Crystal, Case, Functional, Remark, Result
the reaction SiH3SiHSiH3* → SiH3SiH* + SiH3* on Si-terminated C54-TiSi2(111), -, rev-vdW-DF2, not checked against measurements, ΔE_rxn (species adsorbed separately) -0.14 eV
carbon-depositing step CHCH(C)O* → CHCHO* + C* on the (211) face of iridium, -, rev-vdW-DF2, not checked against measurements, ΔE_rxn (species adsorbed separately) -0.68 eV
the reaction CH3C(O)NCH2* → CH3C(O)NCH* + H* on Cu(111), -, RPBE//rev-vdW-DF2, not checked against measurements, ΔE_rxn (species adsorbed separately) 0.80 eV
Ru(101̄5): cyclo[C(CH)CCCCHCH]* → cyclo[C(C)CCCCHCH]* + H*, -, RPBE//rev-vdW-DF2, not checked against measurements, ΔE_rxn (species adsorbed separately) 0.11 eV
clean Pt(111), "reaction pyridine → C5H4N* + H* (by C-H scission), supercell area of 1.07 nm²", r2SCAN+rVV10, not checked against measurements; its electronic state is in doubt, "reaction energy to the adsorbed products, relative to the separated reactants -2.01 eV"
Ti(CH₃)Cl₃* → Ti(CH₂)Cl₃* + H* step on the Al-terminated γ-TiAl(110) slab, -, r2SCAN+rVV10//rev-vdW-DF2, this method puts whole depositions too far uphill; the slab's lower magnetic state isn't used, ΔE_rxn (species adsorbed separately) 0.06 eV
"amorphous Si₃N₄ film surface with NH₂ and NH site densities of 4.3 and 4.3 nm⁻², respectively", "reaction N-H* + WCl5 → N-WCl4* + HCl at a full inhibitor layer of acetic acid (bound by AcOH + NH2* → C2H3O2* + NH3; 4.3 per nm²), less one molecule per cell,, supercell area of 1.16 nm²", HSE06-D3(BJ)//r2SCAN+rVV10, not checked against measurements; its edge-sharing tetrahedra may be unusually reactive; one patch of a glass that a learned potential made; the slab has a lower form, "ΔE, separated reactants → separated products -0.83 eV"
dried amorphous SiO₂ surface exposing strained Si sites (free OH density 1.4 nm⁻²), "reaction O-H* + Ge2H6 → O-GeH3* + GeH4, supercell area of 1.45 nm²", ωB97M-V//r2SCAN+rVV10, not checked against measurements; one patch of a glass that a learned potential made; the slab has a lower form, "reaction energy to the adsorbed products, relative to the separated reactants -0.43 eV; ΔE, separated reactants → separated products -0.11 eV; desorption energy E_des of the gas-phase product 0.32 eV"
a-TiO₂ slab with 4.1 surface OH per nm², "reaction [C2H5O]* + MoO2Cl2 → Cl* + [C2H5O]MoO2Cl at a full inhibitor layer of ethanol (bound by EtOH + OH* → C2H5O* + H2O; 4.1 per nm²), less one molecule per cell,, supercell area of 1.46 nm²", optB88-vdW//r2SCAN+rVV10, not checked against measurements; one patch of a glass that a learned potential made, "ΔE, separated reactants → separated products 0.13 eV"
a-HfO₂ slab with 6.7 surface OH per nm², "reaction C3H7Cl2Si* + H* → C3H8 + Cl2Si* at a full inhibitor layer of trichloro(propyl)silane (bound by Si(nPr)Cl3 + H* → SiC3H7Cl2* + HCl; 2.5 per nm²), supercell area of 1.19 nm²", HSE06-D3(BJ)//r2SCAN+rVV10, r2SCAN+rVV10 missed its lab check on layers' densities and losses; one patch of a glass that a learned potential made, "energy change of reaction, with the products still adsorbed 0.18 eV; overall reaction energy to the desorbed, non-interacting products 0.65 eV; desorption energy E_des of the gas-phase product 0.46 eV"
W(110) with 5.3 Cl per nm² on its terrace, "etch step *WOCl3 + *Cl → WOCl4(g) (the W is an adatom, and takes Cl from the terrace), 1.13 nm² cell", r2SCAN+rVV10, not checked against measurements, reaction energy with the separated products as the final state 5.37 eV; reaction energy excluding product desorption 0.72 eV; desorption energy of the product molecule 4.66 eV
AlF₂* → AlF* + F* on Rh(111), -, rev-vdW-DF2, this method puts whole depositions too far uphill, ΔE_rxn (species adsorbed separately) 1.05 eV
SiI₃* ⟶ SiI₂* + I* dissociation on the mixed Ru/Si-terminated (110) facet of RuSi (CsCl type), -, RPBE//rev-vdW-DF2, not checked against measurements, ΔE_rxn (species adsorbed separately) 0.29 eV
Si₀.₅Ge₀.₅(100)(2×1) with two Cl per dimer (one on each atom), "etch step (*Ge)(*Si)GeCl2 + Cl2(g) → (*Ge)GeCl3 + *SiCl (Cl2 breaking the Ge-Si back bond; once the site has reacted with 1 Cl2), at the Ge that starts bonded to Cl at 2.18, Cl at 2.27, Si at 2.44 and Ge at 2.52 Å, whose 2.44 Å bond breaks, 1.22 nm² cell", HSE06-D3(BJ)//r2SCAN+rVV10, not checked against measurements; includes the strain of a crowded layer; one random arrangement of the alloy, energy of the product state with respect to the non-interacting reactants -2.37 eV
"Si(111), with one H on each top Si atom", "etch step (*Si)GeH(OH)2 → *SiH + Ge(OH)2(g) (Ge(OH)2 leaving), 1.15 nm² cell", HSE06-D3(BJ)//r2SCAN+rVV10, not checked against measurements, reaction energy excluding product desorption 0.56 eV
CH₃CHCH(a) → CH₃CHC(a) + H(a) on the Al-terminated (001) face of θ-CuAl₂, -, optB88-vdW//rev-vdW-DF2, not checked against measurements, ΔE_rxn (species adsorbed separately) 0.72 eV